Within mBJ, LaLuO3 (space group P-3m1) (remark: doubtful) is found to have a CBM effective mass of 4.45 m_0.

monoclinic Ge4 S2 Se1 Te1 (space group Cm) (+3% [001] uniaxial strain) was studied in DFT (PBEsol) (remark: doubtful: the gap is so narrow that the bands may be inverted), where its CBM effective mass equals 0.17 m_0.

Within DFT (PBE), monoclinic Pb4 Se1 Te5 Zn2 (space group Pm) ((010)-plane biaxial strain: -2.4%) (remark: doubtful) is found to have a CBM effective mass of 0.38 m_0.

hexagonal Al1 Ga2 N3 (space group P63mc) was studied in DFT (PBEsol), where its CBM effective mass equals 0.21 m_0.

Within DFT (PBEsol), rhombohedral O6 Pb1 Sn1 Ti2 (space group R-3) (remark: doubtful) is found to have a CBM effective mass of 2.29 m_0.

rhombohedral Li2 Nb1 O6 Ta1 (space group R3) (external pressure of 7.5 GPa) was studied in rev-vdW-DF2 (remark: doubtful), where its CBM effective mass equals 3.28 m_0.

Within DFT (PBEsol), orthorhombic Al1 Ga1 In1 P3 (space group C2221) (remark: doubtful) is found to have a CBM effective mass of 0.44 m_0.

Within PBE+D3, BaSnP2O8 (space group C2/m) is found to have a CBM effective mass of 0.69 m_0.